Calculated properties

* (110) InPtZr surface in F-43m, thickness t = 4.5 Å: r2SCAN meta-GGA density of states within about 0.2 eV of the Fermi level 1.178 states/eV per atom
* Sc3SeTe in P21/m: TASK density of states within about 0.2 eV of the Fermi level 0.654 states/eV per atom
* (100) α-IrV surface in Cmmm, thickness t = 11.5 Å: DFT (PBEsol) density of states within about 0.2 eV of the Fermi level 1.152 states/eV per atom
* (100) MoPt3 surface in I4/mmm, thickness t = 7.7 Å: mBEEF density of states within about 0.2 eV of the Fermi level 0.774 states/eV per atom
* (101) Ni8Sb surface in I4/mmm, thickness t = 12.9 Å: vdW-DF-C09 density of states within about 0.2 eV of the Fermi level 1.544 states/eV per atom, spin polarisation near the Fermi level -48.19 %, largest spin moment on one atom 0.402 μB
* CuMg5, (10-10) surface slab, approximately 9 Å in thickness, {11-20}-oriented with respect to the parent hexagonal axes: sX-LDA density of states within about 0.2 eV of the Fermi level 0.448 states/eV per atom
* Ca3Sn in P63/mmc: r²SCAN+D3(BJ) density of states within about 0.2 eV of the Fermi level 0.302 states/eV per atom
* Ba3LaO4 in C2/m: BEEF-vdW density of states within about 0.2 eV of the Fermi level 0.244 states/eV per atom
* Mo2Si3C5 in Imm2, (010) surface, 7.6 Å film: r2SCAN meta-GGA density of states within about 0.2 eV of the Fermi level 0.276 states/eV per atom
* (100) AgSb5Sn4 surface in I4/mmm, thickness t = 8.5 Å: DFT (PBEsol) (remark: doubtful: this method may have relaxed the cell to another structure than the given one) density of states within about 0.2 eV of the Fermi level 0.397 states/eV per atom
* Al4IrNi2Pt in I4mm: HSE06 hybrid DFT density of states within about 0.2 eV of the Fermi level 0.321 states/eV per atom
* (100) BaCaSb surface in P4/nmm, thickness t = 12.3 Å: DFT-LDA density of states within about 0.2 eV of the Fermi level 1.195 states/eV per atom
* (100) In2Rh2Zn surface in P4/mbm, thickness t = 13.0 Å: HSE06 hybrid DFT density of states within about 0.2 eV of the Fermi level 0.348 states/eV per atom
* (110) Co2SiZn surface in P4/mmm, thickness t = 11.4 Å: DFT-LDA density of states within about 0.2 eV of the Fermi level 0.715 states/eV per atom
* (100) CN2Sc6 surface in C2/m, thickness t = 6.9 Å: HSEsol density of states within about 0.2 eV of the Fermi level 0.569 states/eV per atom
* Sn2V in I4/mcm: r2SCAN meta-GGA density of states within about 0.2 eV of the Fermi level 0.685 states/eV per atom